Simulation summary

| crystal | symmetry | case | functional | remark | static k value | observed |
|---|---|---|---|---|---|---|
| rutile TiO2 | - | -3% (001) biaxial strain | DFT (PBEsol) | doubtful | 206 | unstrained TiO2 (rutile, P42/mnm): static permittivity = 114 (pigment) |
| HfSnGe2O8 | Cmm2 | +0.75% biaxial strain in the (001) plane | DFT (PBEsol) | - | 18 | - |